Calculated properties

| Compound | System | Functional | Remark | Result |
|---|---|---|---|---|
| amorphous In-Ga-Zn oxide (In:Ga:Zn = 4:1:1) | O atom (bonded to 2 In, 1 Ga and 1 Zn; 2.51 Å from the defect) at interstitial H (charge -1; as a hydroxyl; nearest metals Zn at 2.4 Å, In at 2.5 Å, Zn at 2.7 Å, In at 2.8 Å and In at 3.0 Å) | LAK on r²SCAN geometries | such values missed their lab check; a learned potential made the glass; it may ionize in a larger cell; metals trap two of the electrons, and in HSE06 such forms are almost never as stable as charge +1 | quadrupole coupling C_Q of ¹⁷O -1.77 MHz |
| non-crystalline In-Ga oxide of metal composition In:Ga = 2:1 | O atom (bonded to 3 In and 1 Ga; 3.82 Å from the defect) at interstitial H (charge +1; as a hydroxyl; nearest metals In at 2.5 Å, In at 2.7 Å, In at 2.7 Å, In at 2.8 Å and In at 2.9 Å) | LAK on r²SCAN geometries | such values missed their lab check; a learned potential made the glass | quadrupole coupling C_Q of ¹⁷O -3.36 MHz |
| a-In–Ga–Zn–O with cation ratio In:Ga:Zn = 2:1:3 | O atom (bonded to 1 In and 2 Zn at 1.90 to 2.11 Å), no defects, quench #4 | HSE06 on r²SCAN geometries | such values missed their lab check; a learned potential made the glass | quadrupole coupling C_Q of ¹⁷O 3.72 MHz |
| non-crystalline In-Ga oxide of metal composition In:Ga = 1:2 | O atom (bonded to 1 In and 3 Ga; to 3 Ga without the defect; 2.55 Å from the defect) at an O vacancy (charge 0; the missing O was bonded to 1 In and 2 Ga; nearest metals Ga at 1.6 Å, In at 1.7 Å, Ga at 1.9 Å, Ga at 3.0 Å and Ga at 3.4 Å) | LAK on r²SCAN geometries | such values missed their lab check; a learned potential made the glass | quadrupole coupling C_Q of ¹⁷O 4.60 MHz |
| a-In–Ga–Zn–O with cation ratio In:Ga:Zn = 2:1:1 | O atom (bonded to 2 In, 1 Ga and 1 Zn; 3.92 Å from the defect) at interstitial H (charge -1; as a hydroxyl; nearest metals Ga at 2.4 Å, In at 2.5 Å, Ga at 2.7 Å, Zn at 2.7 Å and In at 2.7 Å) | LAK on r²SCAN geometries | such values missed their lab check; a learned potential made the glass; metals trap two of the electrons, and in HSE06 such forms are almost never as stable as charge +1; includes a lasting rearrangement of the glass | quadrupole coupling C_Q of ¹⁷O -1.87 MHz |
| a-In–Ga–Zn–O with cation ratio In:Ga:Zn = 2:3:1 | O atom (bonded to 1 In and 3 Ga; 2.93 Å from the defect) at interstitial H (charge -1; as H on metal; nearest metals Ga at 1.7 Å, In at 2.2 Å, Ga at 2.8 Å, Zn at 2.9 Å and In at 3.0 Å) | r2SCAN | such values missed their lab check; a learned potential made the glass; usually not the lowest form at this charge; includes a lasting rearrangement of the glass | quadrupole coupling C_Q of ¹⁷O -2.65 MHz; field-gradient asymmetry η 0.23 |
| amorphous Ga-Zn oxide (Ga:Zn = 5:1) | O atom (bonded to 2 Ga and 1 Zn; 2.75 Å from the defect) at interstitial H (charge -1; as H on metal; nearest metals Ga at 1.7 Å, Zn at 1.7 Å, Ga at 3.0 Å, Ga at 3.1 Å and Ga at 3.2 Å) | LAK on r²SCAN geometries | such values missed their lab check; a learned potential made the glass; usually not the lowest form at this charge; includes a lasting rearrangement of the glass | quadrupole coupling C_Q of ¹⁷O 4.50 MHz |
| non-crystalline Ga-Zn oxide of metal composition Ga:Zn = 1:1 | O atom (neighbours Ga at 1.89 Å (which has 4 O), Ga at 1.97 Å (4 O), Zn at 1.97 Å (4 O), Zn at 2.29 Å (4 O); 2.53 Å from the defect) at an O vacancy holding one H (charge +1; as H on metal; the missing O was bonded to 1 Ga and 3 Zn; nearest metals Zn at 1.7 Å, Zn at 2.0 Å, Ga at 2.1 Å, Zn at 2.9 Å and Ga at 3.4 Å) | LAK on r²SCAN geometries | such values missed their lab check; a learned potential made the glass; the sign means little, as η is near 1 | quadrupole coupling C_Q of ¹⁷O -2.14 MHz; field-gradient asymmetry η 0.97 |
| a-In–Ga–Zn–O with cation ratio In:Ga:Zn = 3:1:2 | O atom (bonded to 1 Ga and 3 Zn; 3.61 Å from the defect) at an O vacancy (charge +2; the missing O was bonded to 1 In, 1 Ga and 1 Zn; nearest metals Zn at 1.8 Å, Ga at 2.0 Å, In at 2.6 Å, In at 3.3 Å and In at 3.4 Å) | HSE06 on r²SCAN geometries | such values missed their lab check; a learned potential made the glass; the structure isn't a minimum in HSE06 | quadrupole coupling C_Q of ¹⁷O -3.25 MHz |
| non-crystalline In-Zn oxide of metal composition In:Zn = 5:1 | O atom (bonded to 4 In; 2.32 Å from the defect) at an O vacancy (charge +2; the missing O was bonded to 4 In; nearest metals In at 1.8 Å, In at 2.4 Å, In at 2.9 Å, In at 3.0 Å and Zn at 3.2 Å) | LAK on r²SCAN geometries | such values missed their lab check; a learned potential made the glass | quadrupole coupling C_Q of ¹⁷O -3.01 MHz |
| amorphous In-Ga-Zn oxide (In:Ga:Zn = 1:4:1) | O atom (bonded to 1 In and 2 Ga; 3.20 Å from the defect) at interstitial H (charge -1; as a hydroxyl; nearest metals Ga at 2.4 Å, Ga at 2.7 Å, In at 2.8 Å, In at 3.0 Å and Ga at 3.1 Å) | HSE06 on r²SCAN geometries | such values missed their lab check; a learned potential made the glass; metals trap two of the electrons, and in HSE06 such forms are almost never as stable as charge +1 | quadrupole coupling C_Q of ¹⁷O 5.25 MHz |
| a-In–Ga–Zn–O with cation ratio In:Ga:Zn = 5:1:6 | O atom (bonded to 1 In, 1 Ga and 2 Zn; 2.54 Å from the defect) at an O vacancy (charge +2; the missing O was bonded to 2 In and 2 Zn; nearest metals In at 2.2 Å, Zn at 2.5 Å, Zn at 2.5 Å, Zn at 2.9 Å and Zn at 3.2 Å) | HSE06 on r²SCAN geometries | such values missed their lab check; a learned potential made the glass; includes a lasting rearrangement of the glass | quadrupole coupling C_Q of ¹⁷O -3.02 MHz |
| amorphous In-Ga-Zn oxide (In:Ga:Zn = 3:2:1) | O atom (bonded to 2 In and 1 Ga; 3.87 Å from the defect) at interstitial H (charge +1; as a hydroxyl; nearest metals In at 2.6 Å, In at 2.6 Å, Ga at 2.6 Å, Ga at 2.7 Å and In at 3.0 Å) | r2SCAN | such values missed their lab check; a learned potential made the glass | quadrupole coupling C_Q of ¹⁷O 5.28 MHz; field-gradient asymmetry η 0.82 |
| amorphous In-Zn oxide (In:Zn = 1:3) | O atom (bonded to 1 In and 3 Zn; 2.94 Å from the defect) at an O vacancy (charge +2; the missing O was bonded to 1 In and 3 Zn; nearest metals Zn at 2.3 Å, Zn at 2.3 Å, Zn at 2.5 Å, In at 2.5 Å and Zn at 3.1 Å) | HSE06 on r²SCAN geometries | such values missed their lab check; a learned potential made the glass; includes a lasting rearrangement of the glass | quadrupole coupling C_Q of ¹⁷O 2.71 MHz |
| amorphous In-Ga-Zn oxide (In:Ga:Zn = 3:1:1) | O atom (bonded to 2 In and 2 Zn; 3.10 Å from the defect) at an O vacancy holding two H (charge 0; as two H on metals; the missing O was bonded to 3 In and 1 Zn; nearest metals In at 2.1 Å, In at 2.1 Å, Zn at 2.3 Å, In at 2.5 Å and Zn at 2.9 Å) | LAK on r²SCAN geometries | such values missed their lab check; a learned potential made the glass | quadrupole coupling C_Q of ¹⁷O -2.42 MHz |
| amorphous Ga-Zn oxide (Ga:Zn = 2:1) | O atom (bonded to 2 Ga and 1 Zn at 1.84 to 2.01 Å), defect-free, quenched sample 5 | r2SCAN | such values missed their lab check; a learned potential made the glass | quadrupole coupling C_Q of ¹⁷O 6.08 MHz; field-gradient asymmetry η 0.18 |
| a-In–Ga–Zn–O with cation ratio In:Ga:Zn = 5:1:3 | O atom (bonded to 1 In, 1 Ga and 2 Zn; 3.71 Å from the defect) at interstitial H (charge -1; as H on metal; nearest metals Zn at 1.7 Å, Zn at 1.9 Å, In at 2.3 Å, Ga at 2.4 Å and Zn at 3.1 Å) | r2SCAN | such values missed their lab check; a learned potential made the glass; usually not the lowest form at this charge | quadrupole coupling C_Q of ¹⁷O 2.05 MHz; field-gradient asymmetry η 0.34 |
| a-In–Ga–Zn–O with cation ratio In:Ga:Zn = 1:3:2 | O atom (bonded to 2 Ga and 1 Zn; 3.50 Å from the defect) at interstitial H (charge -1; as H on metal; nearest metals In at 1.8 Å, In at 2.3 Å, Ga at 2.4 Å, Ga at 2.7 Å and Ga at 3.1 Å) | r2SCAN | such values missed their lab check; a learned potential made the glass; usually not the lowest form at this charge; includes a lasting rearrangement of the glass | quadrupole coupling C_Q of ¹⁷O 4.99 MHz; field-gradient asymmetry η 0.75 |
| non-crystalline Ga-Zn oxide of metal composition Ga:Zn = 1:5 | O atom (bonded to 1 Ga and 3 Zn; 2.80 Å from the defect) at an O vacancy holding two H (charge 0; as two H on metals; the missing O was bonded to 1 Ga and 3 Zn; nearest metals Ga at 1.6 Å, Zn at 2.1 Å, Zn at 2.2 Å, Zn at 3.0 Å and Zn at 3.5 Å) | r2SCAN | such values missed their lab check; a learned potential made the glass; includes a lasting rearrangement of the glass | quadrupole coupling C_Q of ¹⁷O 2.03 MHz; field-gradient asymmetry η 0.36 |
| non-crystalline Ga-Zn oxide of metal composition Ga:Zn = 1:2 | O atom (bonded to 4 Zn; 3.81 Å from the defect) at an O vacancy (charge +2; the missing O was bonded to 1 Ga and 3 Zn; nearest metals Zn at 2.5 Å, Zn at 2.7 Å, Zn at 2.8 Å, Zn at 2.9 Å and Ga at 3.0 Å) | HSE06 on r²SCAN geometries | such values missed their lab check; a learned potential made the glass; includes a lasting rearrangement of the glass | quadrupole coupling C_Q of ¹⁷O -1.96 MHz |
| non-crystalline In-Zn oxide of metal composition In:Zn = 1:5 | O atom (bonded to 1 In and 3 Zn; 3.54 Å from the defect) at interstitial H (charge +1; as a hydroxyl; nearest metals Zn at 2.2 Å, Zn at 2.4 Å, Zn at 2.6 Å, Zn at 2.7 Å and In at 2.8 Å) | HSE06 on r²SCAN geometries | such values missed their lab check; a learned potential made the glass | quadrupole coupling C_Q of ¹⁷O -3.12 MHz |
| non-crystalline In-Ga oxide of metal composition In:Ga = 3:1 | O atom (bonded to 2 In and 1 Ga; 2.62 Å from the defect) at interstitial H (charge -1; as a hydroxyl; nearest metals Ga at 2.3 Å, In at 2.4 Å, Ga at 2.6 Å, In at 2.6 Å and In at 3.4 Å) | r2SCAN | such values missed their lab check; a learned potential made the glass; it may ionize in a larger cell; metals trap two of the electrons, and in HSE06 such forms are almost never as stable as charge +1 | quadrupole coupling C_Q of ¹⁷O 3.80 MHz; field-gradient asymmetry η 0.43 |
| amorphous In-Zn oxide (In:Zn = 2:1) | O atom (bonded to 4 In; 3.81 Å from the defect) at interstitial H (charge +1; as a hydroxyl; nearest metals In at 2.6 Å, In at 2.7 Å, In at 2.8 Å, In at 2.9 Å and In at 3.0 Å) | HSE06 on r²SCAN geometries | such values missed their lab check; a learned potential made the glass; the sign means little, as η is near 1 | quadrupole coupling C_Q of ¹⁷O 2.52 MHz |
| amorphous In-Ga-Zn oxide (In:Ga:Zn = 10:1:1) | O atom (bonded to 3 In; 3.91 Å from the defect) at an O vacancy holding one H (charge -1; as H on metal; the missing O was bonded to 3 In and 1 Ga; nearest metals In at 1.8 Å, Ga at 1.9 Å, In at 2.4 Å, In at 2.8 Å and In at 3.4 Å) | HSE06 on r²SCAN geometries | such values missed their lab check; a learned potential made the glass; it may ionize in a larger cell; metals trap two of the electrons, and in HSE06 such forms are almost never as stable as charge +1 | quadrupole coupling C_Q of ¹⁷O 5.57 MHz |
| a-In–Ga–Zn–O with cation ratio In:Ga:Zn = 1:2:1 | O atom (bonded to 2 Ga and 1 Zn; 2.42 Å from the defect) at interstitial H (charge -1; as a hydroxyl; nearest metals Zn at 2.3 Å, Zn at 2.4 Å, Ga at 2.6 Å, Zn at 2.8 Å and Ga at 3.1 Å) | HSE06 on r²SCAN geometries | such values missed their lab check; a learned potential made the glass; metals trap two of the electrons, and in HSE06 such forms are almost never as stable as charge +1 | quadrupole coupling C_Q of ¹⁷O 6.27 MHz |
| amorphous In-Ga-Zn oxide (In:Ga:Zn = 1:3:6) | O atom (bonded to 1 In and 3 Zn; 2.61 Å from the defect) at interstitial H (charge +1; as a hydroxyl; nearest metals Zn at 2.4 Å, Zn at 2.4 Å, Zn at 2.5 Å, In at 2.8 Å and Ga at 2.8 Å) | LAK on r²SCAN geometries | such values missed their lab check; a learned potential made the glass; includes a lasting rearrangement of the glass | quadrupole coupling C_Q of ¹⁷O 2.52 MHz |
| glassy In2O3 | O atom (bonded to 3 In; 2.82 Å from the defect) at interstitial H (charge -1; as a hydroxyl; nearest metals In at 2.5 Å, In at 2.6 Å, In at 2.8 Å, In at 2.8 Å and In at 3.0 Å) | LAK on r²SCAN geometries | such values missed their lab check; a learned potential made the glass; it may ionize in a larger cell; metals trap two of the electrons, and in HSE06 such forms are almost never as stable as charge +1; includes a lasting rearrangement of the glass | quadrupole coupling C_Q of ¹⁷O 3.12 MHz |
| non-crystalline In-Ga oxide of metal composition In:Ga = 1:1 | O atom (bonded to 3 In and 1 Ga; 2.43 Å from the defect) at interstitial H (charge +1; as a hydroxyl; nearest metals In at 2.4 Å, Ga at 2.4 Å, Ga at 2.5 Å, In at 2.6 Å and In at 3.8 Å) | LAK on r²SCAN geometries | such values missed their lab check; a learned potential made the glass | quadrupole coupling C_Q of ¹⁷O 3.23 MHz |
| non-crystalline In-Ga oxide of metal composition In:Ga = 1:5 | O atom (bonded to 3 Ga; 3.47 Å from the defect) at interstitial H (charge +1; as a hydroxyl; nearest metals Ga at 2.4 Å, Ga at 2.5 Å, Ga at 2.6 Å, Ga at 2.8 Å and Ga at 3.1 Å) | LAK on r²SCAN geometries | such values missed their lab check; a learned potential made the glass; includes a lasting rearrangement of the glass | quadrupole coupling C_Q of ¹⁷O 5.09 MHz |
| amorphous In-Ga-Zn oxide (In:Ga:Zn = 1:1:4) | O atom (bonded to 4 Zn; to 3 Zn without the defect; 3.49 Å from the defect) at interstitial H (charge -1; as a hydroxyl; nearest metals Zn at 2.5 Å, Zn at 2.7 Å, Zn at 2.8 Å, Zn at 2.8 Å and Ga at 3.0 Å) | r2SCAN | such values missed their lab check; a learned potential made the glass; metals trap two of the electrons, and in HSE06 such forms are almost never as stable as charge +1 | quadrupole coupling C_Q of ¹⁷O -1.20 MHz; field-gradient asymmetry η 0.70 |
| amorphous Ga2O3 | O atom (bonded to 3 Ga; 2.28 Å from the defect) at interstitial H (charge -1; as H on metal; nearest metals Ga at 1.6 Å, Ga at 1.8 Å, Ga at 2.8 Å, Ga at 2.8 Å and Ga at 3.0 Å) | LAK on r²SCAN geometries | such values missed their lab check; a learned potential made the glass; usually not the lowest form at this charge; includes a lasting rearrangement of the glass | quadrupole coupling C_Q of ¹⁷O 3.84 MHz |
| a-In–Ga–Zn–O with cation ratio In:Ga:Zn = 1:1:2 | O atom (bonded to 1 In, 1 Ga and 1 Zn; 3.04 Å from the defect) at an O vacancy (charge +2; the missing O was bonded to 2 In and 1 Ga; nearest metals In at 2.3 Å, In at 2.3 Å, Ga at 3.2 Å, Ga at 3.3 Å and Ga at 3.3 Å) | HSE06 on r²SCAN geometries | such values missed their lab check; a learned potential made the glass; includes a lasting rearrangement of the glass | quadrupole coupling C_Q of ¹⁷O 5.26 MHz |